Calculated properties

Q: What does HSE06 give for BCuPt3S5 [P2221]?
A: The calculated smallest valence-to-conduction band separation at the same k-point is 1.63 eV.

Q: What does HSE06 give for BaGeSe2 [Cc]?
A: The calculated smallest valence-to-conduction band separation at the same k-point is 2.39 eV and the bandgap calculated with spin–orbit coupling (SOC) is 2.22 eV.

Task: estimate the HSE06 result for AlAs4GaHgSi [I-4].
Answer: calculated smallest valence-to-conduction band separation at the same k-point 1.07 eV

Q: What does HSE06 give for As4Br2Cl4F7K3O [P1]?
A: The calculated smallest valence-to-conduction band separation at the same k-point is 4.57 eV, the bandgap calculated with spin–orbit coupling (SOC) is 4.52 eV, the density is 2.63 g/cm³ and the formation energy with respect to competing phases is 25 meV per atom.

Q: What does HSE06 give for magnesium vanadium oxide (Mg4V2O9) [P-3c1]?
A: The calculated smallest valence-to-conduction band separation at the same k-point is 3.56 eV.

Task: estimate the HSE06 result for BaAg2(O2)Br2 [I4/mmm].
Answer: calculated smallest valence-to-conduction band separation at the same k-point 2.84 eV

Q: What does r2SCAN give for BaF4La2S2 [I4/mmm]?
A: The calculated smallest valence-to-conduction band separation at the same k-point is 2.27 eV.

Task: estimate the HSE06 result for magnesium molybdenum oxide (MgMo2O6) [P42/mnm].
Answer: calculated smallest valence-to-conduction band separation at the same k-point 2.50 eV and bandgap calculated with spin–orbit coupling (SOC) 2.20 eV